Simulation summary

- ScPdAgAl (F-43m, cubic): r2SCAN meta-GGA density of electronic states at εF 0.50 per eV per atom
- Y8Bi3Sb3 (C2, monoclinic): r²SCAN+rVV10 dNN(Y–Sb) 3.08 Å, dNN(Y–Bi) 3.12 Å
- Zr3Rh4In (Pmma): r2SCAN meta-GGA ε2 at 0.5 eV excluding the intraband (Drude) term 74, ε2 at 0.75 eV excluding the intraband (Drude) term 38, ε2 at 1 eV excluding the intraband (Drude) term 31, ε2 at 1.25 eV excluding the intraband (Drude) term 25, ε2 at 1.5 eV excluding the intraband (Drude) term 18, ε2 at 2 eV excluding the intraband (Drude) term 13
- NiRuZnAl (Pmmm, orthorhombic): r2SCAN meta-GGA Ni 3d PDOS at EF (states/eV/Ni atom) 0.38, Ru 4d PDOS at EF (states/eV/Ru atom) 0.94, Zn 3d PDOS at EF (states/eV/Zn atom) 0.044, Al 3p PDOS at EF (states/eV/Al atom) 0.14
- Pb2NpCl8 (C2/m, monoclinic): r²SCAN+rVV10 dNN(Np–Cl) 2.54 Å, dNN(Pb–Cl) 2.75 Å
- BaIn4Sn2 (P42/mnm): r2SCAN meta-GGA formation energy per atom -0.28 eV atom⁻¹
- Fe(NH3)2PO4 (P21/c, monoclinic): r²SCAN+U formation energy per atom -1.21 eV atom⁻¹
- MgIrPtIn (F-43m, cubic): r2SCAN meta-GGA average Bader charge of Mg 1.64 e, average Bader charge of Ir -1.27 e, average Bader charge of Pt -1.21 e, average Bader charge of In 0.84 e
- Sc2CoSi (Amm2): r2SCAN meta-GGA net magnetic moment μ 0.00 μB/atom
- CdSeO3 (cadmium selenite) (P21/c, monoclinic): r²SCAN shifted to the HSE06 gap c-axis refractive index at 589 nm 1.84, refractive index along the b axis at 589 nm 1.85, n(589 nm) for E ⊥ bc 1.93
- K2ReO3 (P63/mcm, hexagonal): r2SCAN meta-GGA net magnetic moment μ 0.00 μB/atom
- RbLiZnH4 (P21/m, monoclinic): r2SCAN meta-GGA occupation n_4p per Rb atom 6.0, rubidium 4p band centre (filled states only, valence band top at zero) -10.02 eV, occupation n_3d per Zn atom 10, zinc 3d band centre (filled states only, valence band top at zero) -5.15 eV, occupation n_1s per H atom 1.6, hydrogen 1s band centre (filled states only, valence band top at zero) -1.66 eV
- Ti2MnCoRh2Ga2 (P-4m2, tetragonal): r2SCAN meta-GGA ε2 at 3 eV excluding the intraband (Drude) term 21, ε2 at 5 eV excluding the intraband (Drude) term 11
- K3NaU3S8 (R-3m, rhombohedral): r²SCAN+rVV10 formation energy per atom -1.72 eV atom⁻¹
- ordered Mg2In2.5Al0.5 (P4/m, tetragonal): r2SCAN meta-GGA magnitude of the Al quadrupole coupling constant 2.70 MHz, max. NQR freq. (Al) 0.809 MHz
- ScZr5N4 (C2/m, monoclinic): r2SCAN meta-GGA compression modulus 180 GPa
- Li2AgMnCl6 (P1, triclinic): r²SCAN+U μ_0M_s 0.22 T, spin polarisation at the Fermi level 100 %
- LaAgSnTe3 (Cmcm, orthorhombic): r²SCAN+rVV10 effective mass of electrons along the crystallographic b axis 0.31 m₀, electron effective mass along a 0.39 m₀, me*[001] 0.60 m₀
- Pd2CuSn (P4/mmm, tetragonal): r2SCAN meta-GGA L* (CIELAB colour) 81, a* 0.00, b* value 5, C* 5
- Tl2UBr2Cl4 (C2/m, monoclinic): r²SCAN+U hole effective mass at 12 degrees from the direction perpendicular to the ab plane 5.8 m₀, effective mass of holes at 12° to the a-axis 8.1 m₀, mh* along b 16 m₀
- CsLiSiP2 (C2/m): r²SCAN+rVV10 energy separation between the two highest valence bands 0.46 eV
- Ti2Pd2In (P42/mnm, tetragonal): r2SCAN meta-GGA optical absorption per unit volume of a small spherical particle in water between 400 and 700 nm 16 μm²/μm³, optical absorption per unit volume of a small spherical particle in water between 700 and 1350 nm 3.7 μm²/μm³
- Ti2WC3 (C2/m): r2SCAN meta-GGA worst-axis resistivity scaling figure of merit ρ0 × λ 14.9 ×10⁻¹⁶ Ω m²
- La3Al2 (P4/mbm, tetragonal): r2SCAN meta-GGA volume 31.6 Å³/atom